First-principles data

DFT-r2SCAN predicts that a rhodium atom occupying a silicon lattice site in β-trisilicon tetranitride has a nearest-neighbour Rh–N distance, charge state -2 of 2.00 angstrom, a Rh dopant offset from the lattice site at q = -2 of 0.23 angstrom, a nearest-neighbour Rh–N distance, charge state -4 of 2.06 angstrom, a Rh dopant offset from the lattice site at q = -4 of 0.71 angstrom, a nearest-neighbour Rh–N distance, charge state -5 of 2.04 angstrom and a Rh dopant offset from the lattice site at q = -5 of 0.76 angstrom.